At the ωB97X level, Ba₂PbBr₃I₃ (P6̄2c, #190) (remark: doubtful: it includes the strain energy of another functional's geometry) shows an energy relative to the P-62m order of 80.21 meV/atom.